Formula & Space group & Method & Result \\
\hline
CsBePuS$_{3}$ & P2$_{1}$/m & r²SCAN+rVV10 shifted to the HSE06 gap & calculated onset above band gap 0.00 eV; onset of direct absorption at 10 per μm 2.51 eV; direct absorption at 589 nm 0.00 per μm; efficiency of an ideal solar cell 0.5 μm thick by direct absorption 15.5 % \\
HfZrTiZn & P4mm & r2SCAN & shear modulus 53.2 GPa; Young's modulus 137 GPa; Poisson ratio 0.29; density 8.29 g/cm³; hydrostatic bulk modulus 107 GPa; universal anisotropy index 1.2 \\